MnPdF<sub>6</sub> (space group R-3, #148)
functional: r²SCAN+U
incompressibility: 37 GPa

ordered Bi<sub>2</sub>Te<sub>0.5</sub>S<sub>2.5</sub> (space group P2<sub>1</sub>/m, #11)
functional: r²SCAN+rVV10
mean atomic volume: 27.8 Å3/atom

NiTiGeO<sub>5</sub> (space group P-1, #2)
functional: r²SCAN+U
highest magnetic moment on any atom: 1.68 μB
magnetization: 0.00 T
lowest energy among non-FM spin configurations, referenced to FM: -1.9 meV per magnetic atom

Ag<sub>2</sub>AlO(BO<sub>3</sub>) (space group P-3, #147)
functional: r²SCAN
mass density: 5.88 g/cc
decomposition energy (negative if stable): 74 meV atom⁻¹
cohesive energy per atom: 5.22 eV atom⁻¹

TaVNi<sub>4</sub> (space group P4/mmm, #123)
functional: r²SCAN
formation energy from the elements: -0.24 eV atom⁻¹

ZnScO (space group P-3, #147)
functional: r²SCAN
magnetic moment: 0.00 μB per atom

Mg<sub>2</sub>HfCrC<sub>2</sub>N<sub>2</sub> (space group P6<sub>3</sub>/mmc, #194)
functional: r²SCAN
highest magnetic moment on any atom: 1.27 μB
lowest energy among non-FM spin configurations, referenced to FM: -152.5 meV per magnetic atom

Na<sub>3</sub>Mn<sub>2</sub>P<sub>3</sub> (space group Pmma, #51)
functional: r²SCAN
computed band gap: 0.55 eV

Pd<sub>3</sub>C<sub>2</sub> (space group Immm, #71)
functional: r²SCAN
mean atomic volume: 12.5 Å3/atom

Mn<sub>6</sub>CoOs<sub>2</sub> (space group C2/m, #12)
functional: r²SCAN
mass density: 10.72 g/cc
decomposition energy (negative if stable): 83 meV atom⁻¹
cohesive energy per atom: 4.55 eV atom⁻¹
DOS at the Fermi level: 0.71 per eV per atom

Co3NiPt5 (space group I4mm), (107) surface
functional: r²SCAN
specific surface energy: 1.88 J m⁻²

RuRhInSb<sub>4</sub> (space group P2<sub>1</sub>/c, #14)
functional: r²SCAN
magnetic moment: 0.00 μB per atom

WOSe (space group Pnma, #62)
functional: r²SCAN+rVV10
magnetic moment: 0.00 μB per atom

NbTeF<sub>2</sub> (space group P-1, #2)
functional: r²SCAN+rVV10
mass density: 5.74 g/cc
decomposition energy (negative if stable): 112 meV atom⁻¹
cohesive energy per atom: 4.90 eV atom⁻¹
DOS at the Fermi level: 0.23 per eV per atom

CeTaN3 (space group Pnma)
functional: r²SCANh
computed band gap: 1.11 eV

Fe3ScO6 (space group C2/c)
functional: the RPA on the spins' coupling (on r²SCAN+U's orbitals)
energy of antiparallel relative to parallel spins in the random phase approximation: -229 meV per magnetic atom

Li<sub>6</sub>LaAs<sub>3</sub> (space group R3m, #160)
functional: r²SCAN
formation energy from the elements: -1.01 eV atom⁻¹

MnCo3Ga4 (space group P4/mmm)
functional: r²SCAN
shear modulus of elasticity: 72 GPa
Young's modulus E: 186 GPa

Tc3Mn2C (space group P4132)
functional: r²SCAN
magnetic moment: 0.00 μB per atom

VCo7 (space group P-6m2)
functional: r²SCAN
formation energy from the elements: 0.03 eV atom⁻¹

YB3O6 (space group Ibam)
functional: r²SCAN
shear modulus of elasticity: 64 GPa
Young's modulus E: 169 GPa

LaY2P3 (space group P-3m1)
functional: r²SCAN+rVV10
mean atomic volume: 24.3 Å3/atom

SrMn(CO<sub>3</sub>)<sub>2</sub> (space group P-1, #2)
functional: r²SCAN+U
computed minimum direct band gap: 4.38 eV

AuSiNS (space group C2/c, #15)
functional: r²SCAN+rVV10
mass density: 6.68 g/cc
decomposition energy (negative if stable): 97 meV atom⁻¹
cohesive energy per atom: 4.78 eV atom⁻¹

Ti<sub>2</sub>W<sub>3</sub>Pt(001) surface (space group P4/mmm, #123)
functional: r²SCAN
specific surface energy: 2.33 J m⁻²

GdIBr (space group R3m, #160)
functional: r²SCAN
formation energy from the elements: -1.74 eV atom⁻¹

Nb<sub>2</sub>SeO<sub>6</sub> (space group P2, #3)
functional: r²SCAN+rVV10
mass density: 4.83 g/cc
decomposition energy (negative if stable): 33 meV atom⁻¹
cohesive energy per atom: 6.08 eV atom⁻¹
DOS at the Fermi level: 0.02 per eV per atom

CaMgFeTe<sub>3</sub> (space group Pmc2<sub>1</sub>, #26)
functional: r²SCAN
mass density: 4.43 g/cc
decomposition energy (negative if stable): 123 meV atom⁻¹
cohesive energy per atom: 3.46 eV atom⁻¹

ZnSc<sub>2</sub>CrO<sub>6</sub> (space group C2/c, #15)
functional: r²SCAN+U
mean atomic volume: 11.1 Å3/atom

V6Fe12Ga5Ge (space group Cmmm), (001) surface
functional: r²SCAN
specific surface energy: 2.32 J m⁻²

CuSiO<sub>3</sub> (space group Pmma, #51)
functional: r²SCAN
magnetic moment: 0.00 μB per atom

MoBr2F2 (space group Cmce)
functional: r²SCAN+U+rVV10
shear modulus of elasticity: 13 GPa
Young's modulus E: 32 GPa